First-principles data

We ran r2SCAN+rVV10 on SiF₄ adsorbed at the fluorinated (1̄11) face of monoclinic ZrO₂, 18.0 F per square nanometre (molecular adsorbate, areal density 0.75 nm⁻²) (remark: the surface is metastable, as it has a lower form) and found that its E_def,surf is 0.09 eV, its adsorbate strain energy (distortion/interaction analysis) is 0.03 eV, its interaction term of the adsorption energy, with adsorbate and surface in their deformed geometries is -0.59 eV, its ΔEc,nl on adsorption (nonlocal dispersion term) is -0.25 eV, its zero-point energy change upon adsorption (ΔZPE) is 0.02 eV and its highest harmonic wavenumber of the adsorbate is 1051 1/cm. We ran rev-vdW-DF2 on the reaction Ru(Me-amd)2(CO)2* → Ru(Me-amd)(CO)2* + Me-amd* on Al-terminated RuAl(100) (Me-amd: N,N'-dimethylacetamidinate) (remark: this method missed its lab check; the saddle is mainly another motion than the bond's breaking) and found that its Ea from the adsorbed reactant is 1.00 eV and its apparent activation barrier, referenced to the gas-phase reactant is -1.19 eV. When the reaction [C5H7O2]* + WCl5 → Cl* + [C5H7O2]WCl4* at a full inhibitor layer of acetylacetone (enol) (bound by Hacac → C5H7O2* + ½ H2; 3.4 per nm²) on bare TiN(100) (1.78 nm² cell) is calculated with r2SCAN+rVV10 (remark: not checked against measurements; the adsorbed precursor is ionized, so this holds only at about one per cell), the Ea from the adsorbed state is 2.05 eV. When C14 Laves phase Na₂Ba (r²SCAN geometry) is calculated with HSE06 + Boltzmann transport with a constant mean free path (remark: the same calculation in r2SCAN missed its lab check; a lower, magnetic state may exist), the normal Hall coefficient at 295 K (low field along a, negative for n-type conduction) is -5.71 ×10⁻¹⁰ m³/C, the normal Hall coefficient at 295 K in a weak magnetic field parallel to c (negative for n-type conduction) is -10.5 ×10⁻¹⁰ m³/C and the direction-averaged ordinary low-field Hall coefficient RH at 295 K (negative for electrons) is -7.29 ×10⁻¹⁰ m³/C. We ran DLPNO-CCSD(T)/CBS//B3LYP-D4 plus ωB97M-V/SMD solvation on the wet-etch step in which aqueous F⁻ breaks the Si-O bond of the SiO₂ cluster model Si(OH)₃-OSi(OH)₃ (no further explicit waters, etchant at 1 mol/L, associative path) (remark: this method missed its lab check; with so few waters the separated reactants lie too high, so the etchant seems too reactive) and found that its Gibbs free energy barrier at 25 °C (largest rise from the reactants or any preceding minimum) is 38.2 kJ/mol and its common logarithm of the transition-state theory (TST) rate per bond per second in 1 molar etchant at 25 °C is 6.1. We ran r2SCAN+rVV10 on an unsupported ultrathin film of alpha-phase Ga₂O₃ (corundum, R3̄c) consisting of 10 cation layers parallel to (0001) (pristine surface, indexed using lattice parameters 5.0, 5.0 and 13.4 Å) (remark: not checked against measurements; the k-mesh can miss a band edge) and found that its E_vac − E_VBM averaged over both surfaces is 7.12 eV, its electron affinity χ (two-surface average) is 3.63 eV and its calculated electronic band gap (counting any surface states) is 3.49 eV. When the gas-phase EI fragmentation pathway SiF(NH₂)₃ + e⁻ → Si(NH₂)₃ + F⁺ + 2e⁻ is calculated with PBE0-D3(BJ)//ωB97X-D3(BJ) (remark: not checked against measurements), the minimum energy thermochemically required for the reaction at 0 K is 24.20 eV. We ran PBE0-D3(BJ)//ωB97X-D3(BJ) on gaseous Ge(CH2tBu)Cl3 (name: trichloro(neopentyl)germane) (remark: not checked against measurements; the ion is at best metastable) and found that its first adiabatic ionization energy is 9.63 eV. We ran RPBE//rev-vdW-DF2 on the reaction SiCl2I2* → SiCl2I* + I* on Si-terminated C54-TiSi2(111) (remark: not checked against measurements) and found that its energy of reaction with all species adsorbed separately is -0.97 eV. When H₂ adsorbed on the Ru (101̄5) facet is calculated with optB88-vdW//rev-vdW-DF2 (remark: the same calculation in rev-vdW-DF2 missed its lab check), the adsorbate binding energy (negative = attractive) is -0.55 eV. When gaseous SnF4(thf) (name: tetrafluoro(tetrahydrofuran)tin) is calculated with ωB97X-D3(BJ), the distance between the central Sn atom and a coordinating F atom is 1.908 Å, the distance between the tin and oxygen atoms is 2.189 Å, the smallest F–Sn–F bond angle is 97 degrees, the largest angle subtended at Sn by two F atoms is 123 degrees, the smallest angle subtended at tin by its fluorine and oxygen neighbours is 82 degrees and the largest fluorine–tin–oxygen bond angle is 178 degrees. We ran r2SCAN+rVV10 on a free-standing (112)-oriented anatase TiO₂ film (I41/amd, 6 cation layers thick) (each face with 1 extra O in peroxide form per 29 Å² surface cell) (remark: not checked against measurements) and found that its layer-averaged bond length for cation layer 1 (layer 1 outermost, both faces averaged) is 1.910 Å, its layer-averaged bond length for cation layer 2 (layer 1 outermost, both faces averaged) is 1.941 Å and its layer-averaged bond length for cation layer 3 (layer 1 outermost, both faces averaged) is 1.945 Å. We ran HSE06-D3(BJ)//r2SCAN+rVV10 with a ωB97M-V cluster correction on the reaction GeH4(g) → GeH3* + H* (dissociative adsorption) at the two atoms of one dimer (bare Ge and bare Ge) on chlorine-passivated (2×1) reconstruction of the germanium (001) surface, outside the reaction site (cell cross-section 2.56 nm² parallel to the surface) (remark: r2SCAN+rVV10 missed its lab check on barriers) and found that its activation barrier from the adsorbed state is 1.17 eV and its energy of the transition state above the separated reactants is 0.51 eV. When the point defect In(C) in 4H-carborundum (Wyckoff 2b site, 4-fold coordinated by Si, mean neighbour distance 1.88 Å) is calculated with HSE06 (remark: a charge may not be stable; not checked against measurements), the maximum stable charge state, q_max is 4 e. We ran r2SCAN+rVV10//rev-vdW-DF2 on COH(a) → OH(a) + C(a), Mo₅Si₃(110), Si termination (remark: the same calculation in rev-vdW-DF2 missed its lab check) and found that its Ea from the adsorbed reactant is 1.24 eV. We ran scalar-relativistic MP2 on an isolated neutral Ne–Ir atom pair (most stable electronic state found, E = 0 for the dissociated atoms) (remark: not checked against measurements; lacks spin-orbit coupling, which matters here) and found that its interaction energy ΔE_int at 1.8 Å is 2.713 eV, its interaction energy ΔE_int at 2 Å is 1.265 eV, its interaction energy ΔE_int at 2.4 Å is 0.364 eV, its interaction energy ΔE_int at 2.6 Å is 0.213 eV and its interaction energy ΔE_int at 2.8 Å is 0.128 eV. We ran HSE06 (partly with r2SCAN force constants) + T-matrix and Boltzmann transport on Zn on B's site in cubic BAs (F-43m) (charge -1, no free-carrier scattering, 1e20 defects/cm³) (remark: the same calculation in r2SCAN missed its lab check on dopants that give free carriers) and found that its lattice contribution to the thermal conductivity at 200 K is 218 W/(m K), its lattice contribution to the thermal conductivity at 400 K is 136 W/(m K) and its lattice contribution to the thermal conductivity at 600 K is 108 W/(m K). When an N vacancy near the interface of Si₃N₄ on the polar faces of Al₀.₂₅Ga₀.₇₅N (depth 1.8 Å in a-Si₃N₄ from interface 2 with the N face (0001̄) of Al₀.₂₅Ga₀.₇₅N, site with 3 Si neighbours) is calculated with TASK (remark: one site in one model; the same calculation in HSE06 missed its lab check), the ε(+2/+1) − E_VBM, Al₀.₂₅Ga₀.₇₅N is 1.68 eV and the ε(+1/-1) − E_VBM, Al₀.₂₅Ga₀.₇₅N is 2.28 eV. We ran DD-PBE0 on HSE06 geometries on the (S(Si)–V(Si)) defect complex in diamond cubic elemental silicon (Fd3̄m) (charge -1, spin 1/2, about Cs symmetry, nucleus: Si with 4 Si at 2.36 to 2.38 Å, 6.24 Å from the atom with the most spin, mean of 2 alike) (remark: sensitive to the k-mesh) and found that its net spin within the atom's Voronoi cell is 0.016 electrons. When the initial uptake of trimethylgallium after the inhibitor aniline (100 Pa; a full layer wherever it stays) on bare Mo(110) surface relative to amorphous SiO₂ with 4.1 OH nm⁻² (under 10 Pa of precursor) is calculated with transition-state theory on optB88-vdW//r2SCAN+rVV10 (no better than guessing on published processes) (remark: r2SCAN+rVV10 missed its lab check on sticking probabilities; first steps on ideal surfaces, not a film's selectivity; one patch of a glass that a learned potential made; the slab has a lower form; this approach missed its lab check on selectivity), the log10(R_Mo(110)/R_SiO₂) for uptake at 150 °C is -15.1, the log10(R_Mo(110)/R_SiO₂) for uptake at 250 °C is -12.6 and the log10(R_Mo(110)/R_SiO₂) for uptake at 350 °C is -10.6. When the gas-phase dissociation AlMe2(dmp)⁺ → AlMe(dmp) + CH3⁺ (dmp: 3-dimethylaminopropyl) is calculated with ωB97M-V//ωB97X-D3(BJ) (remark: not checked against measurements), the fragmentation energy at 0 K is 6.09 eV. We ran r2SCAN+rVV10 on a C atom (in C3H9Si; bonded to 3 H and Si, and to W of the surface; one of 2 alike) of reacted SiMe3Cl (split into C3H9Si (on W) and Cl (on W)) on pristine W(110) (adsorbate coverage of 0.88 per nm²) (remark: other products may be lower) and found that its smallest bond length d(C–H) is 1.09 Å, its largest bond length d(C–H) is 1.13 Å, its bonded C–Si distance is 1.91 Å, its C–W bond length to the surface is 2.63 Å and its height above the topmost non-hydrogen atom of the adsorbate-free surface is 2.7 Å. We ran ωB97M-V//ωB97X-D3(BJ) on the gas-phase dissociation Ge(CH2tBu)Cl3⁻ → Ge(CH2tBu)Cl2⁻ + Cl (remark: not checked against measurements) and found that its fragmentation energy at 0 K is 2.33 eV. We ran r2SCAN on HSE06 geometries on the point defect Fᵢ in alpha-gallium mononitride (charge 0, spin 1/2, about Cs symmetry, nucleus: Ga with 4 N at 1.95 Å, 1.95 Å from the atom with the most spin, mean of 2 alike) (remark: this charge is never the stable one) and found that its nuclear quadrupole coupling constant (NQCC) of gallium-69 is 17.8 MHz and its net spin within the atom's Voronoi cell is -0.008 electrons.